Calculated properties

## single gas-phase pair of neutral Ne and Au atoms, b = 0 trajectory on the lowest electronic state found, as a function of relative translational energy
scalar-relativistic Hartree-Fock results
remark: not checked against measurements
minimum interatomic separation R_min in a collision at 1000 eV: 0.529 Å
minimum interatomic separation R_min in a collision at 3000 eV: 0.3613 Å

## low-cristobalite SiO2 (101) facet terminated by single silanols at 4.9/nm², O atom (in a molecule with no bond to the surface; bonded to H and C; accepting an H bond from O, donating an H bond to O) of intact adsorbed 2,2,6,6-tetramethyl-3,5-heptanedione (enol), adsorption density 0.61 nm⁻²
r²SCAN ΔSCF on r²SCAN+rVV10 geometries results
remark: its lab check passed, but had no case like this
O 1s core ionization energy (relative to the vacuum level of the surface with no adsorbate, calibrated using one experimental peak): 539.05 eV
ΔBE(O 1s) vs. the substrate peak: 1.08 eV
O 1s initial-state shift vs. the substrate line: 1.30 eV
ΔBE_final(O 1s) vs. substrate peak: -0.22 eV

## single gas-phase pair of neutral Na and Xe atoms, zero of energy at infinitely separated atoms, lowest electronic state obtained
scalar-relativistic ωB97M-V results
remark: not checked against measurements
interaction energy at a separation of 2 Å: 4.206 eV
interaction energy at a separation of 2.2 Å: 2.239 eV
interaction energy at a separation of 2.4 Å: 1.220 eV
interaction energy at a separation of 2.6 Å: 0.691 eV
interaction energy at a separation of 2.8 Å: 0.411 eV
interaction energy at a separation of 3 Å: 0.258 eV

## CCOH(ads) → CCO(ads) + H(ads) on the Ir(211) surface
optB88-vdW//rev-vdW-DF2 results
remark: not checked against measurements
energy of reaction with all species adsorbed separately: -0.14 eV

## breaking in water of the titanium–oxygen bond of Ti(OH)3-OTi(OH)3, a cluster mimicking TiO2, by NH2OH binding through its own oxygen, explicit solvation by 3 extra waters, 1 molar etchant, direct channel, not via an adduct
r²SCAN-D4/SMD//B3LYP-D4 results
remark: this method missed its lab check; in ωB97M-V/SMD it lies below a neighboring minimum, so is no barrier from that side; includes the metal's uptake of water; the metal may hold too few waters; forms with a further bridge, which can be much lower, were left out
Gibbs energy of the transition state relative to the separated reactants (Ti-O forms and Ti-O breaks, 25 °C): 17.9 kJ/mol

## In-Ga-Zn oxide (amorphous, 3:1:2 metal atomic ratio), Ga atom (bonded to 4 O at 1.81 to 1.88 Å) (the higher in coupling of 2 such), undefected host, quenched structure no. 7
LAK on r²SCAN geometries results
remark: such values missed their lab check; a learned potential made the glass
⁷¹Ga C_Q: 13.3 MHz

## o-HfO2(100)/a-Al2O3 heterostructure, Al atom (bonded to 5 O at 1.81 to 1.97 Å; 2.3 Å into the amorphous Al2O3 from the interface) in a stack
HSE06 hybrid DFT results
remark: one small model of the interface
ground-state Al partial charge from intrinsic atomic orbitals: 1.32 e

## 4H-silicon carbide, (Al_Si + C_i) complex, 4H polytype, charge 0, Cs symmetry, local vibrational mode: the highest of 2, mainly a stretch of C-C
r2SCAN meta-GGA results
vibrational frequency in the harmonic approximation: 1802 cm-1
harmonic vibrational wavenumber after ¹²C → ¹³C isotopic substitution of the defect's C: 1768 cm-1
harmonic vibrational frequency with carbon-13 substituted for carbon-12 at a neighboring site 1.29 Å from the defect's carbon atom: 1768 cm-1